Calculated properties

According to r2SCAN, ordered HgTe0.2Se0.8 in I-4m2 has a ρ of 7.83 g cm⁻³, a decomposition energy ΔEd (compound minus competing phases) of 10 meV per atom, a cohesive energy of 1.71 eV atom⁻¹ and a DOS at EF of 0.01 per eV per atom.
At the r2SCAN+rVV10 level, FeCH3PO3·H2O in P21 shows a site magnetic moment (max.) of 3.37 μ_B, a μ_0M_s of 0.00 T and an energy advantage of parallel spin alignment over the best alternative arrangement of -11 meV per magnetic atom.